DFT results

Crystal & Space group & Theory & Density of states within about 0.2 eV of the Fermi energy [states/eV per atom] \\
\hline
tetragonal In$_4$N$_2$AsSb & #115 & GAM & 0.252 \\